Compound	System	Functional	Remark	Result
α-cristobalite SiO2(101) with 4.9 single silanols per nm²	O atom (in C4H9O2Sb; bonded to C and Sb; accepting an H bond from O; one of 2 alike) of the adsorbed product of the step O-Sb(OEt)2* + H → O-Sb(OEt)(OCHMe)* + H2 (earlier: Sb(OEt)3 binds at O-H and loses OEt as EtOH), coverage 0.61 per nm²	r2SCAN ΔSCF on r2SCAN+rVV10 geometries	not checked against measurements; the product may have lower forms	initial-state part of the O 1s shift (relative to O bonded to C and Sb in gaseous Sb(OEt)3) 0.91 eV
cubic boron arsenide	silicon-carbon pair (Si_B–C_As), charge 0, C3v symmetry, atom: the defect's Si, with 1 C, 3 As and 3 B as neighbours	r²SCAN	-	Einstein wavenumber ν̃_E in the stiffest direction with the remaining atoms held fixed 455 cm-1; second-highest vibrational wavenumber from the single-atom partial Hessian (all other atoms frozen) 415 cm-1; Einstein-oscillator wavenumber ν̃_E for one atom vibrating along its axis of smallest force constant in an otherwise rigid lattice 415 cm-1
reaction Cu(P(CH3)3)(acac)* → Cu(P(CH3)3)* + acac* on Al-terminated θ-CuAl2(001) precovered with 10.9 Al per nm²	1.83 nm² cell, acac: acetylacetonate	rev-vdW-DF2	this method missed its lab check on clean surfaces' barriers; the surface itself rearranges; the layer rearranges into a higher form than its reference, and a lower one may exist; the saddle has no imaginary mode on a rigid slab; an earlier saddle may be higher	Ea,rev (from separately adsorbed products) 1.45 eV
amorphous indium-gallium oxide (3:1 In:Ga)	O atom (bonded to 4 In; 1.87 Å from the defect) at interstitial H (charge +1; as a hydroxyl; nearest metals In at 2.6 Å, Ga at 2.6 Å, Ga at 2.7 Å, In at 2.9 Å and In at 2.9 Å)	HSE06 on r2SCAN geometries	such values missed their lab check; a learned potential made the glass; the sign means little, as η is near 1	C_Q(¹⁷O) 5.03 MHz